DFT results

optB86b-vdW on r²SCAN geometries gives vacancy-assisted rhenium migration in MoN (Pnma) (substituting for Mo, with an Mo vacancy partner, cell setting b < c < a) (remark: not checked against measurements; the perfect host can distort, which makes this less sure; activation energies built on it missed their lab check) a diffusion barrier along [100] of 3.01 eV, an upper bound on the 3D migration barrier of 3.23 eV and a maximum saddle-point energy of the dopant-moving jumps, with the lowest dopant–vacancy pair as zero of 2.39 eV.
optB86b-vdW on r²SCAN geometries gives silver interstitial migration in W (Pm-3n) (remark: not checked against measurements; activation energies built on it missed their lab check) a barrier to long-range 3D migration of 0.43 eV.
PBEsol predicts that oxygen-vacancy-assisted migration of oxygen-site nitrogen in HfSiO4 (I4_1/amd) (path: the lowest for long-range travel along one line, charge -1) (remark: not checked against measurements) has a diffusion barrier of 3.65 eV.
RPBE on r²SCAN geometries gives vacancy-assisted zirconium migration in NbB2 (P6/mmm) (Nb-site substitutional–vacancy pair, vacancy also on the Nb site) (remark: not checked against measurements; activation energies built on it missed their lab check) an in-plane migration barrier, (001) plane of 5.94 eV, an upper bound on the 3D migration barrier of 9.03 eV and a maximum saddle-point energy of the dopant-moving jumps, with the lowest dopant–vacancy pair as zero of 5.94 eV.